Computed values

Formula & System & Method & Remark & Result \\
\hline
a Ga dangling bond (backed by two As and one O) near the interface of Al2O3 on cation-terminated In0.5Ga0.5As(001) & 0.5 Å into the In0.5Ga0.5As from interface 1, the upper cation-terminated (001) face of In0.5Ga0.5As against Al2O3, total charge 0, reaction: Ga-H + H2O → Ga-OH + H2 & HISS & one path at one site in one model; not checked against measurements & energy of the initial state relative to the neutral passivated site alone and H2O in the gas -0.19 eV; energy of the transition state relative to the neutral passivated site alone and H2O in the gas 1.03 eV \\
a Ge dangling bond (backed by two Si and one Ge) near the interface of SiO2 on relaxed Si0.5Ge0.5(001) & 0.5 Å into the Si0.5Ge0.5 from interface 2, total charge 0, reaction: Ge-H + H2O → Ge-OH + H2 & r2SCAN+rVV10 & one path at one site in one model; not checked against measurements & energy of the initial state relative to the neutral passivated site alone and H2O in the gas -0.50 eV; energy of the transition state relative to the neutral passivated site alone and H2O in the gas 1.68 eV \\
a Si dangling bond (backed by three N) near the interface of Si3N4 on the polar faces of Al0.25Ga0.75N & 1.0 Å into the amorphous Si3N4 from interface 2, the N face, (000-1), of Al0.25Ga0.75N against Si3N4, total charge 0, reaction: Si-H + H2O → Si-OH + H2 & r2SCAN+rVV10 & one path at one site in one model; not checked against measurements & energy of the initial state relative to the neutral passivated site alone and H2O in the gas -0.39 eV; energy of the transition state relative to the neutral passivated site alone and H2O in the gas 1.33 eV; energy of the final state relative to the neutral passivated site alone and H2O in the gas -0.11 eV \\
a Si dangling bond (backed by two O and one Si) near the interface of SiO2 on Si(110) & 1.4 Å into the amorphous SiO2 from interface 1, total charge 0, reaction: Si-Cl + H2O → Si-OH + HCl & r2SCAN+rVV10 & one path at one site in one model; not checked against measurements & energy of the initial state relative to the neutral passivated site alone and H2O in the gas -0.47 eV; energy of the final state relative to the neutral passivated site alone and H2O in the gas -0.51 eV \\